rutile titanium(IV) oxide [P42/mnm], manganese substitutional on titanium (Mn(Ti)), net spin 4 μB at charge -1 and 5 μB at charge -2; HISS (remark: depends on the cell's size; this method missed its lab check); (-1/-2) thermodynamic transition level above the valence band edge 2.75 eV; (-1/-2) thermodynamic transition level below the conduction band edge 1.40 eV
ZB gallium monoarsenide, gallium antisite on the arsenic site (Ga(As)), net spin 1 μB at charge -1 and 0 μB at charge -2; HISS (remark: this method missed its lab check); (-1/-2) thermodynamic transition level above the valence band edge 0.89 eV; (-1/-2) thermodynamic transition level below the conduction band edge 0.82 eV